Simulation summary

TiSi3O8 (space group Immm) by SCAN (remark: doubtful: it includes the strain energy of another functional's geometry) => mixing energy relative to TiO$_{2}$ and SiO$_{2}$ in the P42/mnm structure 76.55 meV atom⁻¹
Al$_{2}$GaNi$_{4}$Y (space group R-3m, #166), (11-20) facet, d$_{slab}$ = 6.0 Å by HSE (remark: doubtful: it includes the strain energy of another functional's geometry) => specific surface energy 1.66 J/m²
Ta$_{2}$Zr (space group Fd-3m, #227), neutral Ta antisite on the Zr site (Ta$_{Zr}$), 24-atom simulation cell by r²SCAN => average nearest-neighbor outward relaxation at the defect site -0.048 angstrom, largest host-atom relaxation distance 0.056 angstrom
PtSnS$_{4}$ (space group P-3m1, #164), As replacing S (As$_{S}$) (site 1 of 4), 1 of 24 replaced by vdW-DF-cx => calculated largest energy gap near the Fermi level 0.436 eV, calculated E$_{LUMO}$ − E$_{HOMO}$ 0.000 eV